compound; space group; functional; result; lab value
Au₃CdSn; P3m1, #156; DFT (PBEsol); "cell parameter a 4.581 Å; length of lattice vector c 5.700 Å; density 13.18 g/cm^3; mean nearest-neighbour distance 2.774 Å; shortest Sn nearest-neighbour distance 2.761 Å; longest Sn–X distance (X = first-shell neighbor) 3.308 Å"; -
ilmenite NiTiO₃; -; DFT (PBE); "cell parameter a 5.066 Å; length of lattice vector c 13.82 Å; density 5.013 g/cm^3; mean nearest-neighbour distance 1.918 Å"; a = 5.031, c = 13.788 Å (ilmenite, 298 K), density 5.097 g/cm³